Simulation summary

Calculations on a (0 0 1)-oriented surface of ordered CaSe0.8S0.2 in Immm (terminated by a half-occupied layer of CaSe, with CaSe, CaSe and CaS beneath, from the bulk band edges) with hybrid DFT (HSE06) yield an electron affinity χ of 2.32 eV.
Calculations on a (1 0 0)-oriented surface of vasilite (Pd16S7) (terminated by a half-occupied layer of Pd, with 3 S beneath) with DFT (r2SCAN) yield a work function φ of 5.26 eV.
With DFT (r2SCAN), we obtain for a (0 0 1)-oriented surface of Sr2ScIrO6 in C2/m (terminated by a half-occupied layer of Sc, with O beneath) a site-projected magnetic moment of the outermost Ir atoms of 0.73 Bohr magnetons.
With hybrid DFT (HSE06), we obtain for diffusion of Hf-site Zr via Hf vacancies in polar orthorhombic hafnium oxide (-4 charge state) (remark: The r2SCAN search in 96 sites also met a path whose top is at only about 2.3 eV; this method missed its lab check) an E_mig (within the (0 1 0) plane) of 2.80 eV.
Calculations on the (331) surface of Tl2PtCl6 in Fm-3m (ending in 2 Cl (out of TlCl3) over TlCl (out of TlCl3) and Pt, from the bulk band edges) with hybrid DFT (HSE06) yield an electron affinity χ of 5.17 eV.
Calculations on the (01-12) surface of BaMg(CO3)2 in R-3m (ending in O over C, 2 O and BaMg, from the bulk band edges) with DFT (r2SCAN) yield an electron affinity χ of 2.91 eV.
With DFT (r2SCAN), we obtain for the (110) surface of CaN2 in I4/mmm (ending in CaN2 over CaN2) a work function φ of 2.13 eV.
Calculations on a (1 0 0)-oriented surface of Sb2AsS2 in C2/m (Sb-terminated, with S and AsS beneath, from the bulk band edges) with hybrid DFT (HSE06) yield a valence band maximum below the vacuum level of 4.18 eV.
Calculations on a (1 1 0)-oriented surface of magnesium boron nitride in P4/mmm (Mg3BN3-terminated, with Mg3BN3 beneath, from the bulk band edges) with DFT (r2SCAN) yield an electron affinity χ of 2.82 eV.
Calculations on interstitial O in MgPdPt2O6 in Cmmm (in equilibrium with the phases into which the crystal would decompose) with r2SCAN with HSE06 band edges yield a formation energy at the VBM for charge state +1 of 2.47 eV, a formation energy at the VBM for charge state 0 of 2.91 eV, a formation energy at the VBM for charge state -1 of 6.03 eV and a formation energy at the VBM for charge state -2 of 7.88 eV.
Calculations on Zn-site Li (LiZn) in CuZn2AlS4 in I-42m with r2SCAN with HSE06 band edges (remark: further charges may be stable) yield a PL FWHM (300 K, electron capture, initial charge 0) of 0.25 eV.
With hybrid DFT (HSE06), we obtain for Ge on Y's site next to a vacancy of Y in cubic Y2O3 in Ia-3 (remark: the host may rearrange around Ge_Y–v_Y(0)) a complex binding energy for neutral defects (> 0 is attractive) of 3.55 eV.
With DFT (r2SCAN), we obtain for a neutral vacancy on the Ti sublattice (VTi) in TiW3 in P4/mmm (Ti-rich) a formation enthalpy of 4.03 eV.
With r2SCAN with HSE06 band edges, we obtain for interstitial H (H_i) in copper zinc silicon sulfide in Pmn21 (in the growth that favours it most) a defect formation energy E^f for a mid-gap Fermi level of 1.94 eV.
Calculations on a (2 0 -1)-oriented surface of Ba2InIrO6 in C2/m (Ba-terminated, with O beneath, from the bulk band edges) with DFT (r2SCAN) yield an electron affinity χ of 3.32 eV.
With DFT (r2SCAN), we obtain for a (1 1 -1)-oriented surface of calcium tungstate in P2/c (O-terminated, with O and O beneath) an E_surf of 0.59 J/m².